First-principles data

When a Zn atom (bonded to 5 O; 2.52 Å from the defect) at interstitial H (charge +1; as a hydroxyl; nearest metals Ga at 2.4 Å, Zn at 2.4 Å, Zn at 2.5 Å, Zn at 2.8 Å and Ga at 2.9 Å) in amorphous form of InGaZnO$_4$ is calculated with r²SCAN (remark: such values missed their lab check; a learned potential made the glass), the C_Q(⁶⁷Zn) is -21.7 MHz and the quadrupolar asymmetry parameter η$_Q$ is 0.67.